DFT results

Task: estimate the rev-vdW-DF2 result for Ag in place of one Ni atom 0.7 Å below the Ni-terminated δ-Ni2Si(100) surface (axes b < a < c, Ag relaxes off the site) (remark: this method missed its lab check on pure metals; the clean slab may be magnetic).
Answer: substitution energy (Ag taken from solid Ag, Ni returned to ferromagnetic solid Ni) 0.74 eV

Q: What does r2SCAN+rVV10 on rescaled rev-vdW-DF2 geometries give for the Si-terminated IrSi(011) slab with Cu substituted at one Si site 4.5 Å below the surface (indexed with b < a < c) (remark: the same calculation in rev-vdW-DF2 missed its lab check on pure metals)?
A: The substitution energy (Cu taken from solid Cu, Si returned to solid Si) is 2.73 eV.

Q: What does r2SCAN+rVV10 on rescaled rev-vdW-DF2 geometries give for the Si-terminated NiSi2(111) slab with Br substituted at one Si site 3.0 Å below the surface (remark: the same calculation in rev-vdW-DF2 missed its lab check on pure metals)?
A: The substitution energy (Br taken from gaseous HBr minus ½ H2, Si returned to solid Si) is 3.78 eV and the segregation energy (from the like site 4.6 Å deep, negative if this site is favored) is -0.15 eV.

Q: What does r2SCAN+rVV10 on rescaled rev-vdW-DF2 geometries give for the Si-terminated TaSi2(10-12) slab with Mg substituted at one Si site 0.4 Å below the surface (remark: the same calculation in rev-vdW-DF2 missed its lab check on pure metals)?
A: The substitution energy (Mg taken from solid Mg, Si returned to solid Si) is 0.50 eV and the segregation energy (from the like site 4.2 Å deep, negative if this site is favored) is -1.10 eV.

Task: estimate the r2SCAN+rVV10 on rescaled rev-vdW-DF2 geometries result for Br substituting for one Mo atom 0.7 Å beneath the stepped Mo(321) surface (structural relaxation displaces bromine from the site) (remark: the same calculation in rev-vdW-DF2 missed its lab check on pure metals).
Answer: substitution energy (Br taken from gaseous HBr minus ½ H2, Mo returned to solid Mo) -1.12 eV and segregation energy (from the like site 4.0 Å deep, negative if this site is favored) -5.13 eV

Task: estimate the rev-vdW-DF2 result for one chlorine atom incorporated on the titanium sublattice of Al3Ti at 1.3 Å below the aluminum-terminated (110) face (structural relaxation displaces chlorine from the site) (remark: this method missed its lab check on pure metals; metastable, as the impurity lies lower away from the site).
Answer: substitution energy (Cl taken from gaseous HCl minus ½ H2, Ti returned to solid Ti) 1.38 eV and segregation energy (from the like site 4.0 Å deep, negative if this site is favored) -1.43 eV

Task: estimate the RPBE on rescaled rev-vdW-DF2 geometries result for substitutional Al at a top-layer Sc site of the Sc-terminated ScSi(010) surface (axes c < a < b) (remark: the same calculation in rev-vdW-DF2 missed its lab check on pure metals).
Answer: substitution energy (Al taken from solid Al, Sc returned to solid Sc) 1.86 eV

Q: What does BEEF-vdW on rescaled rev-vdW-DF2 geometries give for N_Si in Ti5Si3(0001) (Si/Ti-terminated, site depth 5.1 Å) (remark: the same calculation in rev-vdW-DF2 missed its lab check on pure metals)?
A: The substitution energy (N taken from gaseous NH3 minus 3/2 H2, Si returned to solid Si) is 1.96 eV.

Q: What does RPBE on rescaled rev-vdW-DF2 geometries give for the Si-terminated C54-TiSi2(111) slab with one In-for-Si substitution in its top atomic layer (cell edges a₀ < b₀ < c₀) (remark: the same calculation in rev-vdW-DF2 missed its lab check on pure metals; the clean surface is partly reconstructed)?
A: The substitution energy (In taken from gaseous InH3 minus 3/2 H2, Si returned to solid Si) is -1.66 eV and the segregation energy (from the like site 4.4 Å deep, negative if this site is favored) is -1.70 eV.

Task: estimate the rev-vdW-DF2 result for As substituting for one Ru atom 3.9 Å beneath the stepped Ru(10-15) surface (remark: this method missed its lab check on pure metals).
Answer: substitution energy (As taken from gaseous AsH3 minus 3/2 H2, Ru returned to solid Ru) 0.00 eV

Task: estimate the r2SCAN+rVV10 on rescaled rev-vdW-DF2 geometries result for Mo-doped W(100) (one substitutional Mo in the topmost layer) (remark: the same calculation in rev-vdW-DF2 missed its lab check on pure metals).
Answer: substitution energy (Mo taken from solid Mo, W returned to solid W) -0.44 eV and segregation energy (from the like site 4.6 Å deep, negative if this site is favored) -0.39 eV

Task: estimate the r2SCAN+rVV10 on rescaled rev-vdW-DF2 geometries result for Ga in place of one Si atom 0.4 Å below the Si-terminated NbSi2(10-12) surface (remark: the same calculation in rev-vdW-DF2 missed its lab check on pure metals).
Answer: substitution energy (Ga taken from gaseous GaH3 minus 3/2 H2, Si returned to solid Si) -1.36 eV and segregation energy (from the like site 4.1 Å deep, negative if this site is favored) -0.32 eV

Q: What does RPBE on r2SCAN geometries give for In at an Ta site in a-Ta36Si14N50 (averaged over sites) (remark: not checked against measurements; a learned potential made the glass; only 1 site gave a value)?
A: The substitution energy (against bulk In and bulk Ta) is 2.60 eV.

Q: What does PBEsol on r2SCAN geometries give for B at an Ru site in a-Ru50Ta50 (averaged over sites) (remark: not checked against measurements; a learned potential made the glass; only 2 sites gave a value)?
A: The substitution energy (against bulk B and bulk Ru) is 0.17 eV.

Q: What does BEEF-vdW on rescaled rev-vdW-DF2 geometries give for substitutional Cl at the Ru site 2.1 Å below the Al/Ru-terminated RuAl(110) surface (remark: the same calculation in rev-vdW-DF2 missed its lab check on pure metals)?
A: The substitution energy (Cl taken from gaseous HCl minus ½ H2, Ru returned to solid Ru) is 3.39 eV and the segregation energy (from the like site 4.2 Å deep, negative if this site is favored) is -0.21 eV.

Task: estimate the r2SCAN+rVV10 on rescaled rev-vdW-DF2 geometries result for Si substituting for one Ir atom 0.7 Å beneath the stepped Ir(211) surface (remark: the same calculation in rev-vdW-DF2 missed its lab check on pure metals).
Answer: substitution energy (Si taken from solid Si, Ir returned to solid Ir) -1.57 eV and segregation energy (from the like site 4.6 Å deep, negative if this site is favored) -1.27 eV

Q: What does BEEF-vdW on rescaled rev-vdW-DF2 geometries give for the W_Mo defect 5.0 Å beneath the Si-terminated surface of tetragonal MoSi2(112) (remark: the same calculation in rev-vdW-DF2 missed its lab check on pure metals)?
A: The substitution energy (W taken from solid W, Mo returned to solid Mo) is 0.47 eV.

Task: estimate the rev-vdW-DF2 result for B_Ru in RuSi(110) (CsCl type, Ru/Si termination, depth 2.2 Å) (structural relaxation displaces boron from the site) (remark: this method missed its lab check on pure metals).
Answer: substitution energy (B taken from gaseous BH3 minus 3/2 H2, Ru returned to solid Ru) 1.67 eV and segregation energy (from the like site 4.2 Å deep, negative if this site is favored) -1.01 eV

Task: estimate the RPBE on rescaled rev-vdW-DF2 geometries result for the Ta(110) slab with a single Ti-for-Ta substitution at 4.6 Å depth (remark: the same calculation in rev-vdW-DF2 missed its lab check on pure metals).
Answer: substitution energy (Ti taken from solid Ti, Ta returned to solid Ta) 0.16 eV

Q: What does rev-vdW-DF2 give for N in place of one Ti atom 2.2 Å below the TiN(100) surface (structural relaxation displaces nitrogen from the site) (remark: this method missed its lab check on pure metals)?
A: The substitution energy (N taken from gaseous NH3 minus 3/2 H2, Ti returned to solid Ti) is 5.22 eV.

Task: estimate the BEEF-vdW on rescaled rev-vdW-DF2 geometries result for S_Al in RhAl(110) (Al/Rh-terminated, site depth 2.2 Å) (remark: the same calculation in rev-vdW-DF2 missed its lab check on pure metals).
Answer: substitution energy (S taken from gaseous H2S minus H2, Al returned to solid Al) 3.22 eV and segregation energy (from the like site 4.3 Å deep, negative if this site is favored) -0.72 eV

Q: What does r2SCAN+rVV10 on rescaled rev-vdW-DF2 geometries give for Cu in place of one Si atom in the top plane of the Si-terminated PtSi(011) surface (axes b < a < c) (remark: the same calculation in rev-vdW-DF2 missed its lab check on pure metals)?
A: The substitution energy (Cu taken from solid Cu, Si returned to solid Si) is 0.59 eV and the segregation energy (from the like site 5.1 Å deep, negative if this site is favored) is 0.11 eV.

Task: estimate the r2SCAN+rVV10 on rescaled rev-vdW-DF2 geometries result for Ge substituting for one Rh atom 2.2 Å beneath the stepped Rh(211) surface (remark: the same calculation in rev-vdW-DF2 missed its lab check on pure metals; the slab may have a lower magnetic state).
Answer: substitution energy (Ge taken from solid Ge, Rh returned to solid Rh) -1.10 eV and segregation energy (from the like site 4.5 Å deep, negative if this site is favored) -0.46 eV

Task: estimate the r2SCAN+rVV10 on rescaled rev-vdW-DF2 geometries result for Ru in place of one Co atom 0.1 Å below the Co/Si-terminated CoSi(100) surface (remark: the same calculation in rev-vdW-DF2 missed its lab check on pure metals; the slab may have a lower magnetic state; the clean slab may be magnetic).
Answer: substitution energy (Ru taken from solid Ru, Co returned to ferromagnetic solid Co) -0.27 eV